- Cu₂InAlSSe₃ in P1: PET-OMAD-S (machine-learned potential) ΔEf -0.5 eV/atom